{"formula": "TlSbP2S6", "sg": "#4", "xc": "r²SCAN", "magnetic moment [μ_B/atom]": 0.00}
{"formula": "ThPtSi3", "sg": "#107", "xc": "r²SCAN", "magnetic moment [μ_B/atom]": 0.00}